[r2SCAN] Ba3LaO4 (C2/m), V_O^{0} center (next to 5 Ba and 1 La), 32-atom supercell, referenced to the pure elements: formation energy = 6.7 eV